Simulation summary

Sb4SSe3I4 (Pm), neutral Sb vacancy (site 2 of 4), 24-atom cell by PBE+D3(BJ) (remark: doubtful) → total spin magnetic moment of the cell 0.476 μB, highest spin magnetic moment among all atomic sites 0.060 μB
Si7Ge (P-43m), As substituting for Ge, 1 in 4 by DFT-HSE06 (remark: doubtful) → total spin magnetic moment of the cell 0.248 μB, highest spin magnetic moment among all atomic sites 0.001 μB
LuSi2NbO8 (I-4m2, No. 119), iron substitutional on silicon (site 1 of 2), site fraction 1/6 by DFT-PBE (remark: doubtful) → total spin magnetic moment of the cell 4 μB
Hf2ZrS6 (P-3m1, No. 164), phosphorus substitutional on sulfur (site 2 of 3), site fraction 1/24 by PBE+D3(BJ) (remark: doubtful) → total spin magnetic moment of the cell 0.096 μB, highest spin magnetic moment among all atomic sites 0.015 μB